Simulation summary

formula	symmetry	system	functional	result	experiment
RuPtNi$_4$	No. 12	-	MACE-MPA-0 (machine-learned potential)	arithmetic mean of the Voigt and Reuss shear moduli 98.01 GPa; VRH-averaged elastic modulus E 256.1 GPa; Poisson's ratio (Voigt–Reuss–Hill average) 0.306; longitudinal sound speed in the polycrystalline material 5.440 km s⁻¹; polycrystalline transverse sound velocity 2.874 km s⁻¹; elastic Debye temperature θ$_D$ 413.4 K	-
PtAg15	P-6m2	-	PET-OMAD-S (machine-learned potential)	arithmetic mean of the Voigt and Reuss shear moduli 41.97 GPa; VRH-averaged elastic modulus E 112.9 GPa; elastic stiffness coefficient c$_{11}$ 183.3 GPa; elastic stiffness coefficient c$_{12}$ 98.76 GPa; elastic stiffness coefficient c$_{13}$ 84.04 GPa; elastic stiffness coefficient c$_{33}$ 193.8 GPa	-
FeIn12	Im-3	-	SevenNet-l3i5 (machine-learned potential)	arithmetic mean of the Voigt and Reuss shear moduli 1.14 GPa; VRH-averaged elastic modulus E 3.40 GPa; elastic stiffness coefficient c$_{11}$ 41.29 GPa; elastic stiffness coefficient c$_{12}$ 36.90 GPa; elastic stiffness coefficient c$_{44}$ 0.72 GPa; Poisson's ratio (Voigt–Reuss–Hill average) 0.485	-
Ba2SrPbS4	P2/m	-	PET-MAD-S 1.6+D3(BJ) (machine-learned potential)	arithmetic mean of the Voigt and Reuss shear moduli 30.45 GPa; VRH-averaged elastic modulus E 76.18 GPa; Poisson's ratio (Voigt–Reuss–Hill average) 0.251; longitudinal sound speed in the polycrystalline material 4.322 km s⁻¹; polycrystalline transverse sound velocity 2.492 km s⁻¹; elastic Debye temperature θ$_D$ 266.5 K	-
RbMgAgTe$_2$	No. 119	-	PET-MAD-S 1.6 (machine-learned potential)	arithmetic mean of the Voigt and Reuss shear moduli 10.69 GPa; VRH-averaged elastic modulus E 27.61 GPa; elastic stiffness coefficient c$_{11}$ 48.70 GPa; elastic stiffness coefficient c$_{12}$ 7.53 GPa; elastic stiffness coefficient c$_{13}$ 12.33 GPa; elastic stiffness coefficient c$_{33}$ 36.88 GPa	-
Ca$_2$SmIr	No. 63	-	SevenNet-0 (machine-learned potential)	arithmetic mean of the Voigt and Reuss shear moduli 12.40 GPa; VRH-averaged elastic modulus E 32.58 GPa; Poisson's ratio (Voigt–Reuss–Hill average) 0.313; longitudinal sound speed in the polycrystalline material 2.795 km s⁻¹; polycrystalline transverse sound velocity 1.457 km s⁻¹; elastic Debye temperature θ$_D$ 156.1 K	-
CsSbF$_4$	No. 5	-	r²SCAN	arithmetic mean of the Voigt and Reuss shear moduli 5.53 GPa; VRH-averaged elastic modulus E 15.01 GPa; Poisson's ratio (Voigt–Reuss–Hill average) 0.358; longitudinal sound speed in the polycrystalline material 2.432 km s⁻¹; polycrystalline transverse sound velocity 1.144 km s⁻¹	-
LuOF	No. 166	using the DyOF cell parameters	PBEsol	arithmetic mean of the Voigt and Reuss shear moduli 55.29 GPa; VRH-averaged elastic modulus E 141.8 GPa; elastic stiffness coefficient c$_{11}$ 200.9 GPa; elastic stiffness coefficient c$_{12}$ 78.01 GPa; elastic stiffness coefficient c$_{13}$ 75.38 GPa	-
orthorhombic perovskite MgTiO3	Pnma	-	PBEsol	arithmetic mean of the Voigt and Reuss shear moduli 111.7 GPa; VRH-averaged elastic modulus E 281.2 GPa; Poisson's ratio (Voigt–Reuss–Hill average) 0.258; longitudinal sound speed in the polycrystalline material 9.174 km s⁻¹; polycrystalline transverse sound velocity 5.237 km s⁻¹	MgTiO3 (ilmenite structure, R-3): longitudinal speed of sound 8.38 km/s (polycrystal), transverse speed of sound 4.49 km/s (polycrystal)
Rb2TaBr6	Fm-3m	on the lattice of Cs2TaBr6	PET-MAD-S 1.6 (machine-learned potential)	arithmetic mean of the Voigt and Reuss shear moduli 5.87 GPa; VRH-averaged elastic modulus E 14.46 GPa; elastic stiffness coefficient c$_{11}$ 14.94 GPa; elastic stiffness coefficient c$_{12}$ 5.94 GPa; elastic stiffness coefficient c$_{44}$ 7.02 GPa; Poisson's ratio (Voigt–Reuss–Hill average) 0.230	-
V$_2$FePd$_5$	No. 115	-	MACE-MPA-0 (machine-learned potential)	arithmetic mean of the Voigt and Reuss shear moduli 70.58 GPa; VRH-averaged elastic modulus E 184.6 GPa; elastic stiffness coefficient c$_{11}$ 214.0 GPa; elastic stiffness coefficient c$_{12}$ 152.1 GPa; elastic stiffness coefficient c$_{13}$ 124.2 GPa; elastic stiffness coefficient c$_{33}$ 215.0 GPa	-
SrMg$_5$Te$_6$	No. 12	-	PET-MAD-S 1.6 (machine-learned potential)	arithmetic mean of the Voigt and Reuss shear moduli 27.43 GPa; VRH-averaged elastic modulus E 68.23 GPa; Poisson's ratio (Voigt–Reuss–Hill average) 0.244; longitudinal sound speed in the polycrystalline material 4.110 km s⁻¹; polycrystalline transverse sound velocity 2.393 km s⁻¹; elastic Debye temperature θ$_D$ 259.8 K	-
SrNi3O4	Pm-3n	-	CHGNet 0.3.0 (machine-learned potential)	arithmetic mean of the Voigt and Reuss shear moduli 51.04 GPa; VRH-averaged elastic modulus E 136.0 GPa; elastic stiffness coefficient c$_{11}$ 218.0 GPa; elastic stiffness coefficient c$_{12}$ 93.96 GPa; elastic stiffness coefficient c$_{44}$ 44.79 GPa; Poisson's ratio (Voigt–Reuss–Hill average) 0.333	-
CsKNa$_2$Mg$_4$P$_4$	No. 107	-	PET-OMAD-S (machine-learned potential)	arithmetic mean of the Voigt and Reuss shear moduli 14.64 GPa; VRH-averaged elastic modulus E 36.73 GPa; elastic stiffness coefficient c$_{11}$ 64.41 GPa; elastic stiffness coefficient c$_{12}$ 14.84 GPa; elastic stiffness coefficient c$_{13}$ 14.66 GPa; elastic stiffness coefficient c$_{33}$ 26.57 GPa	-
Be$_3$CdS$_4$	No. 215	using the Be$_3$ZnS$_4$ cell parameters	PET-OMat-S (machine-learned potential)	arithmetic mean of the Voigt and Reuss shear moduli 35.28 GPa; VRH-averaged elastic modulus E 95.50 GPa; elastic stiffness coefficient c$_{11}$ 147.4 GPa; elastic stiffness coefficient c$_{12}$ 89.31 GPa; elastic stiffness coefficient c$_{44}$ 40.17 GPa; Poisson's ratio (Voigt–Reuss–Hill average) 0.353	-
Be4OsGe	F-43m	on the lattice of Be4FeGe	MACE-MPA-0 (machine-learned potential)	arithmetic mean of the Voigt and Reuss shear moduli 149.7 GPa; VRH-averaged elastic modulus E 393.4 GPa; elastic stiffness coefficient c$_{11}$ 582.7 GPa; elastic stiffness coefficient c$_{12}$ 237.7 GPa; elastic stiffness coefficient c$_{44}$ 136.2 GPa; Poisson's ratio (Voigt–Reuss–Hill average) 0.314	-
Sc$_2$CuGa$_2$	No. 38	-	MACE-MPA-0 (machine-learned potential)	arithmetic mean of the Voigt and Reuss shear moduli 47.63 GPa; VRH-averaged elastic modulus E 119.2 GPa; Poisson's ratio (Voigt–Reuss–Hill average) 0.252; longitudinal sound speed in the polycrystalline material 5.099 km s⁻¹; polycrystalline transverse sound velocity 2.938 km s⁻¹; elastic Debye temperature θ$_D$ 373.2 K	-
La$_2$NiSb	No. 62	-	SevenNet-0 (machine-learned potential)	arithmetic mean of the Voigt and Reuss shear moduli 14.82 GPa; VRH-averaged elastic modulus E 40.88 GPa; Poisson's ratio (Voigt–Reuss–Hill average) 0.379; longitudinal sound speed in the polycrystalline material 3.324 km s⁻¹; polycrystalline transverse sound velocity 1.468 km s⁻¹; elastic Debye temperature θ$_D$ 163.1 K	-
BaAu$_4$Bi$_4$	No. 87	-	PBEsol	arithmetic mean of the Voigt and Reuss shear moduli 8.11 GPa; VRH-averaged elastic modulus E 23.06 GPa; elastic stiffness coefficient c$_{11}$ 54.16 GPa; elastic stiffness coefficient c$_{12}$ 38.01 GPa; elastic stiffness coefficient c$_{13}$ 45.16 GPa; elastic stiffness coefficient c$_{33}$ 99.80 GPa	-
Hf2SiGeO8	I-4m2	-	PBEsol	arithmetic mean of the Voigt and Reuss shear moduli 100.3 GPa; VRH-averaged elastic modulus E 262.1 GPa; elastic stiffness coefficient c$_{11}$ 408.9 GPa; elastic stiffness coefficient c$_{12}$ 81.20 GPa; elastic stiffness coefficient c$_{13}$ 148.8 GPa	-
Co5CuAl6	Cmmm	-	SevenNet-0 (machine-learned potential)	arithmetic mean of the Voigt and Reuss shear moduli 58.00 GPa; VRH-averaged elastic modulus E 156.2 GPa; Poisson's ratio (Voigt–Reuss–Hill average) 0.346; longitudinal sound speed in the polycrystalline material 6.386 km s⁻¹; polycrystalline transverse sound velocity 3.095 km s⁻¹; elastic Debye temperature θ$_D$ 453.7 K	-
Sc$_2$Zn	No. 139	-	MACE-MPA-0 (machine-learned potential)	arithmetic mean of the Voigt and Reuss shear moduli 29.31 GPa; VRH-averaged elastic modulus E 73.75 GPa; elastic stiffness coefficient c$_{11}$ 77.18 GPa; elastic stiffness coefficient c$_{12}$ 30.28 GPa; elastic stiffness coefficient c$_{13}$ 44.58 GPa; elastic stiffness coefficient c$_{33}$ 63.70 GPa	-
IrPdNi5	Imm2	-	PET-OMat-S (machine-learned potential)	arithmetic mean of the Voigt and Reuss shear moduli 81.72 GPa; VRH-averaged elastic modulus E 216.7 GPa; Poisson's ratio (Voigt–Reuss–Hill average) 0.326; longitudinal sound speed in the polycrystalline material 5.218 km s⁻¹; polycrystalline transverse sound velocity 2.654 km s⁻¹; elastic Debye temperature θ$_D$ 385.6 K	-
In$_3$Ga$_3$P$_2$As$_4$	No. 156	-	PET-OMAD-S (machine-learned potential)	arithmetic mean of the Voigt and Reuss shear moduli 31.15 GPa; VRH-averaged elastic modulus E 79.68 GPa; elastic stiffness coefficient c$_{11}$ 102.3 GPa; elastic stiffness coefficient c$_{12}$ 42.47 GPa; elastic stiffness coefficient c$_{13}$ 31.21 GPa; elastic stiffness coefficient c$_{33}$ 127.2 GPa	-
ZnAl$_3$AsTe$_4$	No. 1	-	PET-OMAD-S (machine-learned potential)	arithmetic mean of the Voigt and Reuss shear moduli 23.43 GPa; VRH-averaged elastic modulus E 58.13 GPa; Poisson's ratio (Voigt–Reuss–Hill average) 0.241; longitudinal sound speed in the polycrystalline material 3.785 km s⁻¹; polycrystalline transverse sound velocity 2.212 km s⁻¹; elastic Debye temperature θ$_D$ 240.0 K	-
Zr5As4	P63/mcm	-	PET-MAD-S 1.6 (machine-learned potential)	arithmetic mean of the Voigt and Reuss shear moduli 61.43 GPa; VRH-averaged elastic modulus E 157.9 GPa; elastic stiffness coefficient c$_{11}$ 230.0 GPa; elastic stiffness coefficient c$_{12}$ 73.25 GPa; elastic stiffness coefficient c$_{13}$ 88.20 GPa; elastic stiffness coefficient c$_{33}$ 157.9 GPa	-
Co3Cu	P63/mmc	-	EAM (force field)	arithmetic mean of the Voigt and Reuss shear moduli 65.35 GPa; VRH-averaged elastic modulus E 174.1 GPa; elastic stiffness coefficient c$_{11}$ 257.9 GPa; elastic stiffness coefficient c$_{12}$ 144.9 GPa; elastic stiffness coefficient c$_{13}$ 106.5 GPa; elastic stiffness coefficient c$_{33}$ 322.2 GPa	-
Ga$_3$BP$_4$	No. 121	I$\bar{4}$2m-type ordering	GFN1-xTB (tight binding)	arithmetic mean of the Voigt and Reuss shear moduli 46.12 GPa; VRH-averaged elastic modulus E 116.3 GPa; maximum phonon frequency at Γ (simulation cell) 511.3 cm-1; relative energy vs. P$\bar{4}$m2 ordering -34.83 meV per atom; Poisson's ratio (Voigt–Reuss–Hill average) 0.261; empirical Vickers hardness estimate 6.965 GPa	-
LiScSeTe	No. 160	-	PET-OMat-S+D3(BJ) (machine-learned potential)	arithmetic mean of the Voigt and Reuss shear moduli 5.73 GPa; VRH-averaged elastic modulus E 16.27 GPa; elastic stiffness coefficient c$_{11}$ 60.68 GPa; elastic stiffness coefficient c$_{12}$ 47.66 GPa; elastic stiffness coefficient c$_{13}$ 24.56 GPa; elastic stiffness coefficient c$_{33}$ 30.16 GPa	-
Mg2YSbO6	R3	-	SevenNet-l3i5 (machine-learned potential)	arithmetic mean of the Voigt and Reuss shear moduli 71.84 GPa; VRH-averaged elastic modulus E 183.4 GPa; elastic stiffness coefficient c$_{11}$ 245.7 GPa; elastic stiffness coefficient c$_{12}$ 106.0 GPa; elastic stiffness coefficient c$_{13}$ 81.57 GPa; elastic stiffness coefficient c$_{33}$ 211.1 GPa	-
Nb$_2$CrMn	No. 225	-	SevenNet-l3i5 (machine-learned potential)	arithmetic mean of the Voigt and Reuss shear moduli 39.29 GPa; VRH-averaged elastic modulus E 111.9 GPa; elastic stiffness coefficient c$_{11}$ 317.0 GPa; elastic stiffness coefficient c$_{12}$ 208.2 GPa; elastic stiffness coefficient c$_{44}$ 31.55 GPa; Poisson's ratio (Voigt–Reuss–Hill average) 0.424	-
Ca$_4$PbBi$_2$O$_2$	No. 25	-	AM05	arithmetic mean of the Voigt and Reuss shear moduli 28.21 GPa; VRH-averaged elastic modulus E 72.03 GPa; Poisson's ratio (Voigt–Reuss–Hill average) 0.277; longitudinal sound speed in the polycrystalline material 3.865 km s⁻¹; polycrystalline transverse sound velocity 2.147 km s⁻¹	-